DFT results

Formula	Symmetry	Case	Functional	Remark	Result
O adsorbed on the clean m-ZrO₂(1̄11) surface	-	coverage of 0.75 × 10¹⁴ cm⁻²	r2SCAN+rVV10	-	net Bader charge of the adsorbate -0.63 e; shift in the local vacuum level above the surface upon adsorption 0.07 eV; absolute Hirshfeld spin moment of the adsorbate 0.00 Bohr magnetons
reaction SiHCl2* → SiCl2* + H* on Si-terminated ZrSi2(021) (axes c < a < b)	-	-	harmonic transition-state theory on optB88-vdW//rev-vdW-DF2	the same calculation in rev-vdW-DF2 missed its lab check on barriers; the barrier may be too low, as DFT didn't follow the whole path	log10 of the rate constant of the forward reaction in s⁻¹ at 200 °C 7.9; log10 of the rate constant of the forward reaction in s⁻¹ at 300 °C 8.8; log10 of the rate constant of the forward reaction in s⁻¹ at 400 °C 9.4; log10 kb (s⁻¹ per site, unit coverages) at 300 °C 5.8
Fe/1H-WS₂ free-standing monolayer with two adjacent top-face S monovacancies (one Fe atom)	-	-	rev-vdW-DF2 on r2SCAN+rVV10 geometries	the same calculation in r2SCAN+rVV10 missed its lab check	Eb at the lowest-energy site, relative to the free atom (positive = bound) 3.94 eV; transition-state energy relative to the isolated atom, for passage through the sheet -0.64 eV; energy at the global minimum site vs. adatom on the pristine sheet -1.99 eV; energy relative to an adatom on the pristine sheet at the transition state for passing through 1.31 eV
reaction H2* → 2 H* on Ru(0001) precovered with 1.3 dmpd per nm²	-	1.59 nm² cell, dmpd: 2,4-dimethylpentadienyl	harmonic transition-state theory on rev-vdW-DF2	this method missed its lab check on clean surfaces' barriers	log10 of the rate constant of the forward reaction in s⁻¹ at 200 °C 12.0; log10 of the rate constant of the forward reaction in s⁻¹ at 300 °C 12.2; log10 of the rate constant of the forward reaction in s⁻¹ at 400 °C 12.3; log10 kb (s⁻¹ per site, unit coverages) at 300 °C 7.7; common logarithm of the reaction probability per surface collision from the gas phase at 300 °C, layer blocking not included 0.0
Si0.5Ge0.5(100)-(2×1), with one H on each dimer atom, after adsorbing 2.4 HF per nm²	-	1.23 nm² cell	r2SCAN+rVV10	a rebuilt layer, which a real surface needn't reach; from a provisional projection; one random arrangement of the alloy	mean back-bond ICOHP before the modification step for surface silicon that takes up 1 added H (only bonds to germanium and silicon that remain intact) -5.34 eV; bond-averaged ICOHP after surface treatment for the surviving backbonds to Ge and Si of a surface Si atom with 1 newly attached H -5.45 eV
OH adsorbate on the clean (0001) surface of titanium	-	molecularly adsorbed at 0.84 per nm²	rev-vdW-DF2	the program warned about an electronic state; at best metastable, as a reacted form is lower in r2SCAN+rVV10	shortest O-Ti bond length between adsorbate and surface 2.10 Å
amorphous-phase Ga₂O₃	-	Ga atom (neighbours O at 1.82, 1.83, 1.86 and 1.89 Å; nearest metal Ga at 2.96 Å; 2.49 Å from the defect) at interstitial H (charge 0; as H on metal; nearest metals Ga at 1.8 Å, Ga at 2.5 Å, Ga at 2.5 Å, Ga at 2.8 Å and Ga at 3.0 Å)	LAK on r2SCAN geometries	a learned potential made the glass; the isotropic part lacks core polarization; this form is never the stable one in HSE06	isotropic ⁶⁹Ga hyperfine interaction A_iso -74.4 MHz; smallest-magnitude principal value of the ⁶⁹Ga hyperfine tensor -71.3 MHz; intermediate-magnitude principal value of the ⁶⁹Ga hyperfine tensor -73.5 MHz; ⁶⁹Ga hyperfine principal value (largest in magnitude) -78.4 MHz
a free-standing (-111) film of 3 cation layers cut from monoclinic (P21/c) HfO2	-	with 4 × (O replaced by 2 F) on each face per 44 Å² cell	r2SCAN+rVV10	not checked against measurements	average Bader charge per cation in cation layer 1 from each surface, both sides averaged 2.73 e; average Bader charge per cation in cation layer 2 from each surface, both sides averaged 2.66 e
sapphire (Al₂O₃)	-	hydrogen in an interstitial position, defects of charge -1, no scattering by free electrons or holes, mean over crystal directions	PBEsol (partly with r2SCAN force constants) + T-matrix and Boltzmann transport	the same calculation in r2SCAN missed its lab check on dopants that give free carriers; the defect's scattering is probably a little low	phonon thermal conductivity at 300 K and a defect density of 1 × 10¹⁷ cm⁻³ 36.5 W/m·K; lattice thermal conductivity at 300 K for a defect concentration of 1 × 10¹⁸ cm⁻³ 36.4 W/m·K; 300 K lattice thermal conductivity at a defect density of 1E19 cm-3 35.9 W/m·K; κL at 300 K with 1 × 10²⁰ defects/cm³ 31.8 W/m·K; lattice part of the thermal conductivity at 300 K with 1 × 10²¹ defects per cm³ 19.7 W/m·K
gaseous Ru(C6H6)(cod)	-	cod: 1,5-cyclooctadiene	PBE0-D3(BJ)	-	shortest center-to-ligand Ru-C distance 2.129 Å; longest Ru–C distance from central atom to ligand 2.249 Å; IAO atomic charge at the Ru centre 0.60 e; central-atom Ru charge from Bader charge analysis 0.62 e
amorphous SiO₂ film surface with an areal OH density of 4.1/nm²	-	reaction O-H* + Ru(dmbd)(CO)3 → O-Ru(CO)3(dmbd·H)* (Ru(dmbd)(CO)3 = tricarbonyl(2,3-dimethylbutadiene)ruthenium) at a full inhibitor layer of acetic acid (bound by AcOH + OH* → C2H3O2* + H2O; 3.4 per nm²), less one molecule per cell,, cell footprint 1.45 nm²	r2SCAN+rVV10	one patch of a glass that a learned potential made; the slab has a lower form	length of the reacting H–C bond in the transition-state structure 1.24 Å; length of the reacting Ru–O bond in the transition-state structure 2.97 Å; length of the reacting O–H bond in the transition-state structure 1.51 Å; length of the reacting Ru–C bond in the transition-state structure 2.36 Å
free-standing wz-GaN(112̄0) (bulk space group P6_3mc, thickness of 10 cation layers)	-	each surface carrying 1 added NH₃ per 29 Å²	r2SCAN+rVV10	the same calculation in HSE06 missed its lab check; sensitive to the arrangement of H; the k-mesh can miss a band edge	ionisation potential from the bulk valence band maximum averaged over the two faces 5.44 eV
pair of neutral F and Re atoms in vacuum	-	spin treatment: unrestricted, state: lowest found	scalar-relativistic ωB97M-V	unlike r2SCAN's	Nα − Nβ at R = 1.4 Å 4
the gas-phase dissociative ionization e⁻ + SiMe3(NHMe) → SiMe3⁺ + NHMe + 2 e⁻	-	-	PBE0-D3(BJ)//ωB97X-D3(BJ)	not checked against measurements	minimum energy thermochemically required for the reaction at 0 K 10.36 eV
hexagonal TaN	P6̄m2	oxygen in an interstitial position, p(O₂) = 1 bar, compound formation neglected	r²SCAN	not checked against measurements	log10 of the oxygen solubility (atoms per host atom) at 100 °C -7.6; log10 of the oxygen solubility (atoms per host atom) at 400 °C -6.6; log10 of the oxygen solubility (atoms per host atom) at 800 °C -6.1
clean Si(001)-2×1	-	reaction Si2H6(g) → Si2H5* + H* (dissociative adsorption; Si2H5 goes to the Si atom and H to the As atom) at the two atoms of one dimer (bare Si and bare As), 2.36 nm² cell	RPBE//r2SCAN+rVV10	r2SCAN+rVV10 missed its lab check on barriers; a lower path may exist; its electronic state is in doubt	backward reaction barrier 1.52 eV
organosilicate glass (SiCOH) with two methyl groups to three Si (modelled as Si27C18O45H54)	-	reaction Si-CH3 + NH3 → Si-NH2 + CH4 of one molecule with one Si-CH3 bond, at one 1.83 Å bond picked for a low product, with the attacked Si bonded to 3 O and 1 C, and the leaving C to 3 H and 1 Si at angles of 110°, 111° and 113° to the bond	PBE0-D3(BJ) on r2SCAN+rVV10 geometries	not checked against measurements; the glass is a bond-switching model	pre-reaction complex (PRC) formation energy from the free gas molecule and the empty glass host -0.21 eV
4H-SiC	-	oxygen in an interstitial position, 4H polytype, charge -2, atom: C with 4 Si at 1.82 to 1.95 Å and 1 O at 2.31 Å, 2.3 Å from the defect	r2SCAN ΔSCF	such values missed their lab check	carbon 1s core-electron binding energy minus its value at the same site in the defect-free lattice -1.41 eV; ΔEB(C 1s) relative to the perfect-crystal C site average -1.39 eV; initial-state component of the carbon 1s XPS chemical shift, referenced to the same crystallographic site in the defect-free host -1.38 eV; final-state term of the C 1s CLS (referenced to the equivalent site in the defect-free bulk) -0.03 eV
amorphous In-Ga-Zn oxide (In:Ga:Zn = 1:2:1)	-	O atom (bonded to 1 In and 2 Ga; 3.93 Å from the defect) at interstitial H (charge -1; as a hydroxyl; nearest metals Zn at 2.5 Å, Zn at 2.5 Å, Zn at 2.5 Å, Ga at 3.2 Å and Ga at 3.2 Å)	r²SCAN	not checked against measurements; a learned potential made the glass; metals trap two of the electrons, and in HSE06 such forms are almost never as stable as charge +1; includes a lasting rearrangement of the glass; without the cell's charged background, about 0.2 eV higher per unit of positive charge; with the core hole its sign may differ	O 1s BE shift (initial state only) vs. mean O BE of the defect-free film 0.23 eV; initial-state O 1s core-level shift (CLS) from the same atom's binding energy in the pristine structure 0.15 eV
amorphous In-Ga-Zn oxide (In:Ga:Zn = 2:1:2)	-	O atom (bonded to 1 Ga and 3 Zn; 3.26 Å from the defect) at an O vacancy (charge 0; the missing O was bonded to 1 In, 1 Ga and 1 Zn; nearest metals Ga at 1.6 Å, Zn at 1.6 Å, In at 2.0 Å, In at 3.5 Å and Ga at 3.6 Å)	r²SCAN	such values missed their lab check; a learned potential made the glass; the sign means little, as η is near 1	C_Q (e²qQ/h) of ¹⁷O 1.15 MHz; η (EFG) 0.97
attack of HF(aq) that breaks the Si–N bond of Si(NH₂)₃-NHSi(OH)₃ (a cluster representing silicon nitride)	-	3 additional explicit H₂O, etchant at 1 mol L⁻¹, associative reaction path	ωB97M-V/SMD//B3LYP-D4	this method missed its lab check; probably overstates the barrier, as another protonated group would leave first; ωB97M-V's Si-N barriers are far below those from measured etch rates	gas-phase electronic term ΔE‡_gas of the Gibbs energy of activation at 25 °C 40.9 kJ/mol; continuum solvation contribution to ΔG‡ at 25 °C 8.1 kJ/mol; ZPE correction to the activation free energy at 25 °C -10.2 kJ/mol; ΔH_therm contribution to ΔG‡(25 °C) -2.9 kJ/mol; −TΔ‡S (25 °C) 5.5 kJ/mol
CHC(C)O on the (111) surface of molybdenum	-	-	RPBE//rev-vdW-DF2	the same calculation in rev-vdW-DF2 missed its lab check	formation energy relative to CH₄(g), H₂O(g) and H₂(g) 3.66 eV
C at the asymmetric 52.2° grain boundary (3 -4 0)/(2 -11 10) (Σ75) in fcc Cu	-	lowest arrangement found, 2.09 solute atoms per nm²	r²SCAN	may depend on the cell's size	minimum C–Cu separation 1.94 Å; mean Bader charge on solute C -0.69 e; mean atomic volume of the C solutes from Voronoi tessellation 7.2 Å³
aqueous conversion of [MoO(O2)2(OH)]⁻ (roughly pentagonal pyramidal, singlet, ligand bound by 4 O) to [MoO(O2)2(OH)(H2O)]⁻ (pentagonal bipyramidal, singlet, ligand bound by 4 O)	-	balanced by liquid water; ligand, in any protonation state: peroxide	r2SCAN-D4/SMD//B3LYP-D4 with no outer waters	not checked against measurements	standard Gibbs free energy change at 25 °C 4.4 kJ/mol
gas-phase ion-pair formation e⁻ + SiBr(NMe2)2 → Si(NMe2)2⁺ + Br⁻ + e⁻	-	-	B2GP-PLYP-D3(BJ)//ωB97X-D3(BJ)	not checked against measurements	minimum energy thermochemically required for the reaction at 0 K 6.38 eV
low-density a-InGaZnO₄ model with ρ = 5.53 g·cm⁻³	-	O atom (bonded to 3 In and 1 Zn at 2.10 to 2.18 Å), no defects, quench #3	r2SCAN with semicore states	such values missed their lab check; a learned potential made the glass; the sign means little, as η is near 1	C_Q (e²qQ/h) of ¹⁷O -3.09 MHz
gaseous CFI2⁺	-	singlet, cation of: fluorodiiodomethyl radical	ωB97X-D3(BJ)	-	charge on the C atom from Hirshfeld population analysis (HPA) 0.11 e; charge on the F atom from Hirshfeld population analysis (HPA) 0.06 e; Hirshfeld charge per I atom 0.41 e
hexagonal Hf	P6₃/mmc	nitrogen diffusing interstitially, at the highest-energy saddle point for 3D diffusion, N coordinated by 3 Hf	r²SCAN	-	vibrational quantum of N for the lower of two modes orthogonal to the reaction coordinate (rigid host) 71 meV; energy ħω of the higher of the two N modes transverse to the diffusion path (frozen lattice) 89 meV
near-interface V_O, amorphous HfO₂ on 1L WS₂	-	a-HfO₂ side, 4.2 Å from interface 1, site with 3 Hf nearest neighbors	HSE06+D3(BJ)	one site in one model; one charge is only metastable; this method missed its lab check; includes rebonding	vertical level above valence band of monolayer WS2 (charge 0 to +1) 1.31 eV; relaxation energy after the vertical transition from charge 0 to +1 0.97 eV; mass-weighted atomic displacement on charge capture or emission, ΔQ (+1/0) 5.6 amu^½ Å
hydrogenated amorphous carbon (a-C:H) with 36% H (modelled as C96H54)	-	one He atom, at one cell's bottleneck, in a ring of 26 C atoms, centred 1.47 Å from the nearest atom of the undisturbed glass, closest contact He to H 1.81 Å	r2SCAN+rVV10	not checked against measurements; the glass is a bond-switching model	overall permeation barrier along the optimal minimum-energy path (MEP) through the glass, referenced to the isolated gas species 0.53 eV; diffusion activation energy ED (maximum along the most favourable pathway through the glass, measured from the most stable site) 0.56 eV; ZPE correction to the activation energy of permeation 0.06 eV
gas-phase ion-pair formation e⁻ + ZnCp2 → ZnCp⁺ + Cp⁻ + e⁻	-	-	ωB97M-V//ωB97X-D3(BJ)	not checked against measurements	minimum energy thermochemically required for the reaction at 0 K 8.18 eV
gas-phase formation of SiHCl₂OCH₃ and HCl from SiHCl₃ and CH₃OH by protonolysis	-	-	ωB97M-V//ωB97X-D3(BJ)	-	Eckart tunneling coefficient of the highest-lying transition state at 100 °C 1; Eckart tunneling coefficient of the highest-lying transition state at 200 °C 1; Eckart tunneling coefficient of the highest-lying transition state at 300 °C 1; Eckart tunneling coefficient of the highest-lying transition state at 400 °C 1